Simulation summary

Crystal, Space group, System, Functional, Remark, Result
AlB2N3, P6_3mc, -1.5% biaxial strain in the (0001) plane, DFT-PBEsol, -, "lowest zone-center optical phonon frequency (negative if imaginary) 116.2 cm-1; average κL at 300 K 149.1 W/(m·K); κL (⊥ c, 300 K) 180.7 W/(m·K); lattice thermal conductivity κL along c at 300 K 86.03 W/(m·K); κl,avg (300 K, no isotope scattering) 161.5 W/(m·K)"
Ir3Rh, Pm-3m, -, DFT-r2SCAN, -, D(E) averaged from about 0.2 eV below to about 0.2 eV above EF 0.982 states/eV per atom; ⟨vF⟩ 6.282 10⁵ m/s
NbVW, I4mm, -, DFT-HSE06, -, calculated bandgap energy 0.00 eV
Cd2Hg2ZnS5, Cm, -, DFT-r2SCAN, -, calculated bandgap energy 0.86 eV
MgLuAlO4, Imma, "+2% uniaxial strain along [010], other dimensions held", DFT-PBEsol, -, "strain energy 3.564 meV/atom; σ (uniaxial, tension positive) 4.868 GPa"
CsLi2BiBr6, R-3, -, SevenNet-0 (machine-learned potential), without LO-TO splitting, maximum zone-center phonon frequency (no LO-TO splitting) 199 cm-1
scandium trialuminide, R-3m, -, DFT (LDA), -, D(E) averaged from about 0.4 eV below to about 0.4 eV above EF 0.325 states/eV per atom
CaAgSn3, I4mm, on the lattice of BaAgSn3, DFT-PBEsol, without LO-TO splitting, maximum zone-center phonon frequency (no LO-TO splitting) 171 cm-1
BaAgZn6, P4/mmm, -, DFT-r2SCAN, -, volume 20.5 Å^3/atom
Ca2O2BrCl, C2/m, -, optB88-vdW, doubtful: it includes the strain energy of another functional's geometry, mixing energy relative to CaOCl and CaOBr in the C2/m structure -0.864 meV/atom
Zr2CN, Pmmn, on the lattice of Nb2CN, DFT-PBEsol, -, D(E) averaged from about 0.2 eV below to about 0.2 eV above EF 0.193 states/eV per atom
InGa3P3Sb, Pm, -, DFT-PBEsol, -, incompressibility 68 GPa
Mg2Cd3S3Te2, R3m, -0.8% uniaxial strain along [11-20], DFT-HSE06, -, lowest zone-center optical phonon frequency (negative if imaginary) 26.20 cm-1
Hg5SSeTe3, R3m, +1% uniaxial strain along [0001], SevenNet-l3i5 (machine-learned potential), without LO-TO splitting, maximum zone-center phonon frequency (no LO-TO splitting) 219 cm-1
tritin tetroxide, P2_1/c, -, rVV10, -, volume 17.2 Å^3/atom
Sr3Hf3Sb2P4, P-1, -, WC, -, D(E) averaged from about 0.4 eV below to about 0.4 eV above EF 0.240 states/eV per atom
TbRu2B2, I4/mmm, -, PBEsol+SOC, -, D(E) averaged from about 0.2 eV below to about 0.2 eV above EF 1.687 states/eV per atom; maximum spin magnetic moment on a single atom 5.758 μB; highest atom-resolved orbital moment mL in absolute value 1.476 μB
WTiSi2C4, P3m1, -, DFT-HSE06, -, calculated bandgap energy 0.00 eV
NbRhAg2, P4/mmm, on the lattice of NbRhCo2, DFT-PBEsol, -, D(E) averaged from about 0.2 eV below to about 0.2 eV above EF 1.002 states/eV per atom; ⟨vF⟩ 3.236 10⁵ m/s; elastic stiffness coefficient c11 658.2 GPa; elastic stiffness coefficient c12 381.1 GPa; elastic stiffness coefficient c13 523.4 GPa; elastic stiffness coefficient c33 602.2 GPa
KRb3In4Pb2Sn2, I4mm, -, DFT-HSE06, -, mixing energy relative to Rb2In2PbSn and K2In2PbSn in the P4mm structure 1.045 meV/atom
PdSbSe, Pmn2_1, -, PET-MAD-S 1.6 (machine-learned potential), without LO-TO splitting, maximum zone-center phonon frequency (no LO-TO splitting) 195 cm-1
Al4PAsSb2, Amm2, -, DFT-PBEsol, -, longitudinal wave velocity of the polycrystalline aggregate 5.413 km/s; aggregate shear-wave velocity VS 3.028 km/s; Debye characteristic temperature from elastic data 342.4 K
TlGaPAs, R3m, -, DFT-HSE06, -, formation energy -0.13 eV/atom
GeIBr2, C2/m, at 2 GPa, rVV10, -, volume 32.7 Å^3/atom
FeGe2, I4/mcm, -, PBEsol+SOC, -, magnetization M 0.40 μ_B/atom
LiClF, I4/mmm, -, PET-MAD-S 1.6 (machine-learned potential), -, volume 14.9 Å^3/atom
Sc2AgAl, Cmcm, -, r2SCAN+D3(BJ)-ATM, -, formation energy -0.40 eV/atom
Ta2Nb2Co4SiGe3, I-42m, -, PET-OMat-S (machine-learned potential), -, GH 93.73 GPa; Young's modulus (Voigt–Reuss–Hill average) 241.1 GPa; maximum zone-centre phonon frequency ω_max of the modelled cell 335.6 cm-1; mixing energy relative to TaNbCo2Si2 and TaNbCo2Ge2 in the P-4m2 structure -0.952 meV/atom; isotropic Poisson ratio (VRH) 0.286; longitudinal wave velocity of the polycrystalline aggregate 5.814 km/s
L12 Fe3Pt, -, -, DFT-r2SCAN, without LO-TO splitting, maximum zone-center phonon frequency (no LO-TO splitting) 276 cm-1
Ca2LaO3, P-3m1, -, MACE-MPA-0 (machine-learned potential), -, formation energy -3.00 eV/atom
B2NP, I-42d, -, PET-OMAD-S (machine-learned potential), -, incompressibility 233 GPa
BaSrLuBiO6, F-43m, -, DFT-PBEsol, -, volume 15.1 Å^3/atom